MgFeH₃ (Pm3̄m) / r²SCAN / ΔHf: -0.1 eV/atom
CsPt2S3 (R-3m) / optB86b-vdW / volume: 25 Å^3/atom
Co₅Si₂B (I4/mcm) / r²SCAN / maximum atomic magnetic moment μ_max: 1.44 Bohr magnetons / saturation magnetization: 0.76 T / absolute spin polarisation at the Fermi level: 34 % / lowest energy among non-FM spin configurations, referenced to FM: 48 meV per magnetic atom
CdZnTeS (P3m1) / HSE / theoretical min. direct gap: 1.47 eV / D_calc: 5.14 g/cm^3 / ΔE vs. competing phases: 78 meV atom⁻¹
V₂Ru₄ZnSn(1 0 0) slab (P4/mmm) / r²SCAN / surface energy σ: 2.3 J/m^2
triclinic NiV₂O₆ / r²SCAN+U with the gap of HSE06, with independent particles / film extinction coefficient at 193 nm: 1.41 / 193 nm refractive index (RI) of the film: 2.33
TiNbB₄ (Cmcm) / r²SCAN / electrical resistivity due to phonon scattering at 300 K in the direction of highest conductivity, calculated with r²SCAN: 5.60 μΩ·cm
ZnAl₂GeSb₄ (I4̄2m), temperature: 300 / r²SCAN+rVV10 / lattice thermal conductivity κL in the c direction at 300 K from the phonon BTE with the r2SCAN functional: 26.10 W m-1 K-1
Ir8ZnAl7 (Pm-3m) / r²SCAN / compression modulus: 252 GPa
K2ZnTe2 (Ibam) / r²SCAN / shear modulus μ: 9.1 GPa / E: 23.6 GPa
stannite Cu2ZnSiTe4 (I-42m), temperature: 600, bands: hse06, carriers: electrons, doping: 19 / AMSET without the carriers' screening of phonons (r²SCAN's bands fitted to HSE06's, with spin-orbit coupling) / fraction of electron scattering due to polar phonons in the pure crystal at 600 K: 81 % / inverse electron lifetime due to polar phonons in the impurity-free crystal at 600 K: 26.4 per ps / n-type Seebeck coefficient S (10¹⁹ cm⁻³, 600 K, AMSET): -282 μV/K
MgAl₂S₄ (Fd3̄m) / G0W0@r²SCAN / hole complexity factor (G0W0): 20.6 / single-shot GW effective mass of holes in the lightest direction: 0.96 m₀ / G0W0 hole effective mass along the heaviest direction: 0.96 m₀ / assured Nv*K* for holes from single-shot GW: 20.6 / assured valence-band density of states effective mass in the G0W0 approximation: 6.47 m₀